Crystal & Case & Theory & Remark & Result \\
\hline
m-HfO$_{2}$ (001) slab in vacuum (P21/c, 8 cation layers) & relaxed in-plane lattice parameters, as-cut surface areas, clean surfaces & one-shot HSE06 on r2SCAN+rVV10 orbitals and geometries & not checked against measurements; the k-mesh can miss a band edge & ionisation energy (mean of both faces) 8.51 eV; electron affinity (mean of both faces) 2.82 eV; computed band gap (counting any surface states) 5.7 eV \\
vacuum-separated Hf$_{0.5}$Zr$_{0.5}$O$_{2}$ (110) slab containing 8 cation planes and constructed from the non-centrosymmetric orthorhombic structure (space group Pca2_1) & 1 H$_{2}$O adsorbed for every 37 Å² of each face, alternately stacked Hf and Zr planes, polar direction parallel to c & r2SCAN+rVV10 & the same calculation in HSE06 missed its lab check; sensitive to the arrangement of H; the k-mesh can miss a band edge & ionisation energy (from the bulk band edge, mean of both faces) 6.44 eV \\
t-ZrO$_{2}$ (101) slab in vacuum (P42/nmc, 6 cation layers) & bare surfaces, 1 × 2 lateral supercell, indices for lattice parameters 3.6, 3.6 and 5.2 Å & one-shot HSE06 on r2SCAN+rVV10 orbitals and geometries & not checked against measurements; the k-mesh can miss a band edge & ionisation energy (mean of both faces) 8.07 eV; electron affinity (mean of both faces) 2.38 eV; computed band gap (counting any surface states) 5.7 eV \\